First-principles data

Within GLLB-SC, C1 F2 Y2 [P-3m1] is found to have a theoretical bandgap E_g from the GLLB-SC potential of 2.59 eV. TiGeO4 [Cmmm] was studied in GLLB-SC, where its theoretical bandgap E_g from the GLLB-SC potential equals 3.16 eV.